{"formula": "amorphous Rh20Si80", "case": "melt-quenched", "xc": "DFT (PBEsol)", "remark": "a learned potential made the glass", "shortest distance from Rh to the nearest Rh [Å]": 2.71, "shortest distance from Rh to the nearest Si [Å]": 2.26, "shortest distance from Si to the nearest Si [Å]": 2.27}